1. zinc-blende Si$_{0.5}$Ge$_{0.5}$, S dopant on a Si site (SSi), an ordered alloy, net spin 1 μB at charge +1 and 0 μB at charge 0: HISS (remark: from an extrapolated curve; such barriers missed their lab check, and real ones can be far lower) classical electron capture barrier at charge +1 from the configuration coordinate diagram 0.98 eV
2. hafnon (HfSiO$_{4}$), Al dopant on a Si site (AlSi), charge -1, D2d symmetry, atom: the defect's Al, with 4 O as neighbours: r2SCAN ω$_{E}$ (stiffest axis, all other atoms clamped) 675 1/cm, Einstein wavenumber along the intermediate principal axis (all other atoms fixed) 514 1/cm, Einstein wavenumber along the softest principal axis (all other atoms fixed) 514 1/cm
3. P substituting for the Si atom at a dangling-bond site (three O back bonds) near the interface between SiO$_{2}$ and the polar faces of 4H-SiC, 4.6 Å into the amorphous SiO2 from interface 1, the Si face, (0001), of 4H-SiC against SiO2: HSE06 (remark: one site in one model) net spin magnetic moment in charge state 0 0.00 μ_B, nearest-neighbour distance of the P atom (P–O), q = 0 1.603 Å, partial charge of the phosphorus atom from intrinsic atomic orbitals, charge state 0 1.30 e
4. beta-Ga$_{2}$O$_{3}$, Ag dopant on a Ga site (AgGa), in its lowest form at each charge: HSE06 (remark: the supercell may bias an open shell's anisotropy; not checked against measurements) minimum principal component of the elastic dipole tensor, charge state +1, Fermi level at the valence band maximum (positive for expansion) 2.5 eV, middle principal elastic dipole moment at charge +1, Fermi level at VBM (sign convention: positive expands the crystal) 4.5 eV, maximum principal elastic dipole, charge +1, E$_{F}$ − E$_{VBM}$ = 0 (positive for expansion) 9.8 eV
5. bare amorphous InGaZnO$_{4}$ substrate, surface In atom (bonded to 4 O, and to F of the adsorbate; 1.2 Å below the adsorbate-free surface's top heavy atom) beside intact adsorbed SiF4, coverage 0.86 per nm²: PBEsol ΔSCF on r2SCAN+rVV10 geometries (remark: its lab check passed, but had no case like this; one small patch, and a learned potential made the glass) In 3d5/2 binding energy shift relative to the substrate peak 0.52 eV
6. Sn + La system (two neutral atoms in free space), lowest electronic state found, relative to the separate atoms: scalar-relativistic LDA (remark: not checked against measurements) interatomic potential energy U(r) at r = 0.35 Å 10049.9 eV, interatomic potential energy U(r) at r = 0.4 Å 7004.1 eV, interatomic potential energy U(r) at r = 0.45 Å 5007.4 eV, interatomic potential energy U(r) at r = 0.5 Å 3670.5 eV, interatomic potential energy U(r) at r = 0.6 Å 2013.2 eV, interatomic potential energy U(r) at r = 0.7 Å 1192.6 eV
7. electron-impact ion-pair formation from gas-phase SeOBr$_{2}$ giving SeBr$_{2}$⁺ and O⁻: r2SCAN-D4//ωB97X-D3(BJ) (remark: not checked against measurements) thermochemical threshold E$_{th}$(0 K) 11.10 eV
8. gas-phase dissociative electron attachment e⁻ + SiI(NMe2) → Si(NMe2)⁻ + I: B2GP-PLYP-D3(BJ)//ωB97X-D3(BJ) (remark: not checked against measurements; a ground state's spin is unsure) thermochemical threshold E$_{th}$(0 K) 2.94 eV
9. W(110) surface with adsorbed W(N(CH$_{3}$)$_{2}$): rev-vdW-DF2 net QTAIM charge on the adsorbate -0.31 e, ΔΦ (after minus before adsorption) at one adsorbate per 1.14 nm² -0.86 eV, highest unscaled harmonic adsorbate frequency ω$_{max}$ 2990 1/cm
10. m-phase HfO$_{2}$ (P21/c) containing yttrium at 6.25% and niobium at 6.25% of all cations, stress-free, one quasi-random Hf28Y2Nb2O64 cell: r2SCAN+rVV10 lattice angle β 99.2 degrees, volume per cation site 34.44 Å3
11. clean Mo(110), reaction Ru(EtCp)2 → C14H17Ru* + H* (by C-H scission; Ru(EtCp)2 = bis(ethylcyclopentadienyl)ruthenium) at a full inhibitor layer of trimethoxy(propyl)silane (bound by Si(nPr)(OMe)3 → SiC5H13O2* + CH2O* + ½ H2; 2.0 per nm²), less one molecule per cell,, 1.54 nm² cell, gas at 10 Pa: transition-state theory on rev-vdW-DF2//r2SCAN+rVV10 (remark: not checked against measurements; with estimated vibrations) log10 of the site-normalised net rate (s⁻¹) at 150 °C, parallel reactions not considered 4.2, log10 of the site-normalised net rate (s⁻¹) at 250 °C, parallel reactions not considered 4.1, log10 of the site-normalised net rate (s⁻¹) at 350 °C, parallel reactions not considered 4.1
12. free-standing ZrO$_{2}$ slab (parent phase: polar orthorhombic Pca21, orientation: (101), cation layers: 6), polar axis c, bare: r2SCAN+rVV10 (remark: not checked against measurements; it may have no barrier to the lower form; only metastable) effective coordination number CN_eff for cation plane 1, starting from the surface with positive polarization charge 5.2, effective coordination number CN_eff for cation plane 2, starting from the surface with positive polarization charge 6.5, effective coordination number CN_eff for cation plane 3, starting from the surface with positive polarization charge 6.5, effective coordination number CN_eff for cation plane 4, starting from the surface with positive polarization charge 6.5, effective coordination number CN_eff for cation plane 5, starting from the surface with positive polarization charge 6.1, effective coordination number CN_eff for cation plane 6, starting from the surface with positive polarization charge 4.8
13. amorphous mixed oxide of indium, gallium and zinc in the atomic proportions 1:3:6, O atom (bonded to 1 In, 1 Ga and 2 Zn; to 1 In, 1 Ga and 1 Zn without the defect; 2.71 Å from the defect) at an O vacancy holding one H (charge -1; as H on metal; the missing O was bonded to 1 In, 1 Ga and 2 Zn; nearest metals Ga at 1.9 Å, Zn at 2.0 Å, Zn at 2.3 Å, In at 2.9 Å and Zn at 3.5 Å): r2SCAN (remark: not checked against measurements; a learned potential made the glass; it may ionize in a larger cell; metals trap two of the electrons, and in HSE06 such forms are almost never as stable as charge +1; without the cell's charged background, about 0.2 eV higher per unit of positive charge; with the core hole its sign may differ) initial-state O 1s core-level binding energy shift relative to the O average in the defect-free film 0.07 eV, ΔE$_{B}$(O 1s, initial state) with respect to the same site in the defect-free cell 0.08 eV
14. H-passivated Si(100)-2×1 surface made up of H–Si–Si–H dimers, band of the umbrella of CH3 bonded to C (mixed with the wag of CH2 bonded to C and N; one mode per cell) at the reacting site after the step Si-H* + Hf(NEtMe)4 → Si-NEtMe* + HfH(NEtMe)3, 1.2 nm² cell: PBEsol (remark: not checked against measurements; the product may have lower forms; rough, from few k-points) IR intensity per cell summed over both in-plane directions 11 km/mol
15. Li + Cd system (two neutral atoms in free space), lowest electronic state found: scalar-relativistic r2SCAN E(HOMO) at a distance of 1.4 Å -3.03 eV, E(HOMO) at a distance of 1.5 Å -2.93 eV, E(HOMO) at a distance of 1.6 Å -2.83 eV, E(HOMO) at a distance of 1.8 Å -2.65 eV, E(HOMO) at a distance of 2 Å -2.91 eV, E(HOMO) at a distance of 2.2 Å -2.95 eV
16. amorphous Al2O3 with 7.2 F per nm², reaction AlCl* + 2 F* → Al vacancy + AlF2Cl(g) at a top Al atom (originally bonded to 2 O and 2 F), 1.11 nm² cell: r2SCAN+rVV10 (remark: not checked against measurements; one patch of a glass that a learned potential made; the surface is metastable, as it has a lower form) desorption energy of the volatile etch product 3.30 eV
17. an isolated pair of neutral Cl and Xe atoms, lowest electronic state found, relative to the separate atoms: scalar-relativistic MP2 (remark: not checked against measurements) interatomic potential energy U(r) at r = 1.5 Å 26.93 eV, interatomic potential energy U(r) at r = 1.6 Å 18.68 eV, interatomic potential energy U(r) at r = 1.8 Å 9.069 eV, interatomic potential energy U(r) at r = 2 Å 4.213 eV, interatomic potential energy U(r) at r = 2.2 Å 1.822 eV, interatomic potential energy U(r) at r = 2.4 Å 0.719 eV
18. PSG with a cation fraction P/(P + Si) of 1/9 (model Si$_{32}$P$_{4}$O$_{74}$), one HCl molecule, at one cell's lowest site, centred 3.22 Å from the nearest atom of the undisturbed glass, closest contact H to O 1.96 Å: rev-vdW-DF2 on r2SCAN+rVV10 geometries (remark: not checked against measurements; the glass is a bond-switching model; for the intact gas, which may also react with the glass) energy of solution from the gas phase (negative if energetically favourable) -0.44 eV
19. α-cristobalite SiO$_{2}$(101) surface with 4.9 single silanol groups per nm², ordered monolayer of the silanetriol C7H10O3Si (O-H* + R-Si(OH)3 → O-Si(OH)2R* + H2O, R = benzyl), 4.9 molecules per nm², 2 per cell: rev-vdW-DF2 (remark: this kind of calculation missed its lab check; such tilts were far too large; the silanes aren't cross-linked) mean θ$_{tilt}$ (tail axis to surface normal) 25 degrees
20. the reaction Al(CH3CH(CH3)O)(C2H5)* → Al(C2H5)* + CH3CH(CH3)O* on Al-terminated Al3Ti(110): harmonic transition-state theory on RPBE//rev-vdW-DF2 (remark: the saddle has no imaginary mode on a rigid slab) log10 k$_{f}$(200 °C) in s⁻¹ 6.5, log10 k$_{f}$(300 °C) in s⁻¹ 7.5, log10 k$_{f}$(400 °C) in s⁻¹ 8.3, 300 °C reverse rate constant per site at unit coverages, log10(k/s⁻¹) 9.0
21. indium gallium oxide (amorphous, 2 In per 1 Ga), Ga atom (with a share of the trapped electrons; neighbours O at 1.86, 1.91 and 1.96 Å; nearest metal In at 3.05 Å; 1.78 Å from the defect) at an O vacancy (charge 0; the missing O was bonded to 1 In and 2 Ga; nearest metals In at 1.7 Å, Ga at 1.8 Å, Ga at 2.5 Å, Ga at 3.3 Å and In at 3.4 Å): r2SCAN ΔSCF (remark: not checked against measurements; a learned potential made the glass; includes a lasting rearrangement of the glass) Ga 2p chemical shift in binding energy, referenced to the average of all Ga sites in the defect-free film -0.62 eV
22. reaction Ru(dmbd)(CO)3(g) + 2 [Al(CH3)2Cl]2(g) → RuAl2(s) + 2 Al(CH3)Cl2(g) + dmbd(g) + 3 CO(g) + 6 CH3(g), dmbd: 2,3-dimethylbutadiene: rev-vdW-DF2 (remark: this method missed its lab check, putting depositions too far uphill) ΔE$_{el}$ for the reaction 14.48 eV, Gibbs free energy change at 200 °C for gaseous reactants and products each at 1 bar 7.35 eV, Gibbs free energy change at 300 °C for gaseous reactants and products each at 1 bar 6.05 eV, Gibbs free energy change at 400 °C for gaseous reactants and products each at 1 bar 4.76 eV
23. gas-phase reaction Hf(OtBu)4 → Hf(OH)(OtBu)3 + Me2C=CH2: PBE0-D3(BJ) (remark: not checked against measurements) enthalpy of activation, ΔH‡, at T = 298 K for one step 246.0 kJ/mol, molar entropy of activation for one step at 298 K and 1 bar -20 J/(mol K)
24. gas-phase dissociative electron attachment e⁻ + AlCl3(py) → AlCl2(py)⁻ (as loosely held pieces) + Cl, py: pyridine: r2SCAN-D4//ωB97X-D3(BJ) (remark: not checked against measurements; a ground state's spin is unsure) thermochemical threshold E$_{th}$(0 K) 4.15 eV
25. O loss from RuO$_{4}$* to give RuO$_{3}$* and O* on the Al-terminated (100) facet of RuAl already carrying 22.3 Ru adatoms per nm², 1.07 nm² cell: harmonic transition-state theory on RPBE//rev-vdW-DF2 (remark: the surface itself rearranges; the layer rearranges into a lower form than its reference; the layer is metastable; may be too fast, as any rise to the separated fragments isn't counted) log10 of the reaction probability per gas-surface collision at 300 °C 0.0
26. wurtzite AlN with Y on 8.33% of the cation sites, stress-free, one quasi-random Al44Y4N48 cell: PBEsol (remark: the same calculation in r2SCAN+rVV10 missed its lab check) optical dielectric constant normal to the c-axis 4.85, high-frequency dielectric constant parallel to the c axis 5.05
27. TaSi2 (P6222), interstitial B: LAK + defect scattering theory (remark: not checked against measurements) orientationally averaged specific residual resistivity (dilute limit) 30.5 μΩ cm per at.%
28. β-Si3N4(0001) with 6.0 NH2 and 6.0 NH per nm², adsorbed product of the step Ru(dmbd)(CO)3 → Ru(dmbd)(CO)2* + CO (dmbd = 2,3-dimethylbutadiene), coverage 0.67 per nm²: r2SCAN on r2SCAN+rVV10 geometries (remark: the product may have lower forms) adsorbate-induced VL shift vs. the surface before adsorption 0.61 eV
29. gas-phase dissociative ionization e⁻ + Si(SiMe3)F2 → SiF2⁺ + SiMe3 + 2 e⁻: r2SCAN-D4//ωB97X-D3(BJ) (remark: not checked against measurements) thermochemical threshold E$_{th}$(0 K) 12.01 eV
30. wurtzite AlN co-doped with Mg on 2.08% of cation sites and O on 2.08% of anion sites, stress-free, one quasi-random Al47MgN47O cell, lowest unconstrained path found for polarization reversal in 48 formula units: r2SCAN+rVV10 (remark: not checked against measurements) transition-state energy for polarization switching, relative to the initial polar state 88.8 meV per formula unit
31. the reaction MoOCl4* + H* → MoOCl3* + HCl* on Si-terminated Mo5Si3(110): rev-vdW-DF2 (remark: this method missed its lab check) transition-state energy relative to the separately adsorbed reactants 2.08 eV
32. OH⁻ loss from SiOCl(OH)⁻ to form SiOCl in the gas phase: ωB97M-V//ωB97X-D3(BJ) (remark: not checked against measurements) dissociation energy D_0 4.69 eV